Computed values

## a Σ5(310) grain boundary in Cu with its roomy atom taken out
r2SCAN meta-GGA results
grain boundary expansion: 0.916 Å
specific resistance: 0.36 fΩ m²